Computed values

According to r²SCAN, GaRhV₆ (Pm3̄, no. 200) has a magnetic moment of 0.00 μB per atom.
According to r2SCAN+rVV10, AuAg₄Cu₃Li₁₆Sb₈ (P4̄m2, no. 115) has a magnetic moment of 0.00 μB per atom.
According to r²SCAN, Rb₂SiO₃ (P6₃/m, no. 176) has a magnetic moment of 0.00 μB per atom.
At the r²SCAN level, SbAs (P63mc) shows a magnetic moment of 0.00 μB per atom.
According to PBE0, anatase HfO₂ has a magnetic moment of 0.00 μB per atom.
According to r2SCAN+U, Li2MnF4 (Pmmn) has a magnetic moment of 0.00 μB per atom.
According to r²SCAN, Nb₃TiO₆ (R3̄, no. 148) has a magnetic moment of 0.00 μB per atom.
According to r²SCAN, Na9TlCaPdSc4O14 (P-1) has a magnetic moment of 0.00 μB per atom.
According to r2SCAN+rVV10, Ti₂Zr₂LaBa₃N₈ (Cm, no. 8) has a magnetic moment of 0.00 μB per atom.
According to r²SCAN, BN (Pm-3n) has a magnetic moment of 0.00 μB per atom.
At the rev-vdW-DF2 level, TlBiO2 (Cm) shows a magnetic moment of 0.00 μB per atom.
According to r²SCAN, CuRaRb₂ (P3̄m1, no. 164) has a magnetic moment of 0.00 μB per atom.
According to r²SCAN, BeCo₃Si₄ (R3m, no. 160) has a magnetic moment of 0.00 μB per atom.
According to r²SCAN, BaC₃F (P3̄m1, no. 164) has a magnetic moment of 0.00 μB per atom.
At the r²SCAN level, Ni₃CoSi₈ (Cmmm, no. 65) shows a magnetic moment of 0.00 μB per atom.
According to r²SCAN, Zn₄Nd (Cmcm, no. 63) (remark: 4f moments left out) has a magnetic moment of 0.00 μB per atom.
At the r2SCAN+rVV10 level, MgSb₂S₄ (C2/m, no. 12) shows a magnetic moment of 0.00 μB per atom.
According to r²SCAN, ThCuLa₂O₆ (P4/mmm, no. 123) has a magnetic moment of 0.00 μB per atom.
At the r²SCAN level, BaO (P4/nmm, no. 129) shows a magnetic moment of 0.00 μB per atom.
At the r²SCAN level, NiNb₂ (Fmmm, no. 69) shows a magnetic moment of 0.00 μB per atom.
According to r2SCAN+rVV10, SnZnAg₂S₄ (I4̄, no. 82) has a magnetic moment of 0.00 μB per atom.
According to r2SCAN+rVV10, PbSrSe₂ (R3̄m, no. 166) has a magnetic moment of 0.00 μB per atom.
According to HSE06, CaSiTeO₆ (P312, no. 149) has a magnetic moment of 0.00 μB per atom.
According to r²SCAN, SnGa₂ZnCs₄Te₈ (Cc, no. 9) has a magnetic moment of 0.00 μB per atom.
According to r²SCAN, AgGeSbSe₃ (P2₁/c, no. 14) has a magnetic moment of 0.00 μB per atom.
At the r2SCAN+rVV10 level, CsSb₂I₇ (Fmm2, no. 42) shows a magnetic moment of 0.00 μB per atom.
According to r²SCAN, Zr₂B₃ (Cmcm, no. 63) has a magnetic moment of 0.00 μB per atom.
At the r²SCAN level, ordered LuI₀.₅Br₂.₅ (C2, no. 5) shows a magnetic moment of 0.00 μB per atom.
According to r²SCAN, Sc₄As₂Se₃ (Immm, no. 71) has a magnetic moment of 0.00 μB per atom.
At the r2SCAN+rVV10 level, In2GeTe3 (Immm) shows a magnetic moment of 0.00 μB per atom.
According to r2SCAN+rVV10, Pb₆Ca₄Si₆O₂₁Cl₂ (P6₃/m, no. 176) has a magnetic moment of 0.00 μB per atom.
According to r²SCAN, Ge₃W₂O₁₂ (R3̄c, no. 167) has a magnetic moment of 0.00 μB per atom.